Simulation summary

bare Cu(110) surface, ordered monolayer of the thiol C4H10S (R-SH → RS* + ½ H2, R = butyl), 4.46 molecules per nm², 2 per cell by optB88-vdW on rev-vdW-DF2 geometries (remark: not checked against measurements; noisy by about 0.05 eV) -> φ (uncoated substrate) 4.74 eV
bare Ti(0001) surface, ordered monolayer of the phosphonic acid C10H6F17O3P (R-PO(OH)2 → RPO3H* + ½ H2, R = 1H,1H,2H,2H-perfluorodecyl), 3.37 molecules per nm², 1 per cell by rev-vdW-DF2 (remark: not checked against measurements; r2SCAN+rVV10's magnetism here may be an artefact) -> φ (uncoated substrate) 4.59 eV